Ca2Cu3Zn (No. 69), zirconium substituting for calcium (next to 10 Cu and 2 Zn), 1 out of 12 by DFT-r2SCAN -> unit-cell edge length a 7.641 Å, b 8.403 Å, unit-cell parameter c 14.59 Å, mean distance between the dopant and its 12 nearest neighbours 2.949 Å, relative change in volume per atom -2.307 %
Ag6AsPSe8 (No. 6) by DFT-HSE06 -> theoretical electronic band gap 1.12 eV
SiTi2 (No. 140) by BEEF-vdW -> DOS within ~0.4 eV of EF 0.684 states/eV per atom
Nb5Si3 (P63/mcm), Sb substituting for Nb (8-fold site), 1 in 20 by DFT-r2SCAN -> DOS within ~0.4 eV of EF 0.658 states/eV per atom
Sc2Ni5Cu5 (Pmmm), Ti substituting for Sc (next to 10 Cu and 8 Ni), 1 in 4 by rev-vdW-DF2 (remark: doubtful: it includes the strain energy of another functional's geometry) -> substitutional energy 1.52 eV
HfTi2Te6 (P-31c) by HSE06+D3(BJ) -> DOS within ~0.4 eV of EF 0.289 states/eV per atom
Ag6BiSn (No. 123) by mBEEF -> mean atomic volume 19.5 A^3/atom
(110) FePd4Pt4 surface (No. 139), 11.6 Å thick film by DFT-PBEsol -> vacuum work function 5.26 eV